With r²SCAN, we obtain for an O atom (bonded to 2 In and 2 Zn; 3.93 Å from the defect) at interstitial H (charge -1; as a hydroxyl; nearest metals In at 2.6 Å, Zn at 2.6 Å, Ga at 3.0 Å, Ga at 3.0 Å and Ga at 3.1 Å) in underdense amorphous InGaZnO4 of density 5.24 g/cm³ (remark: not checked against measurements; a learned potential made the glass; metals trap two of the electrons, and in HSE06 such forms are almost never as stable as charge +1; without the cell's charged background, about 0.2 eV higher per unit of positive charge; with the core hole its sign may differ) an initial-state O 1s core-level binding energy shift relative to the O average in the defect-free film of -0.02 eV and an O 1s binding energy shift in the initial-state approximation, relative to the same atom without the defect of 0.27 eV.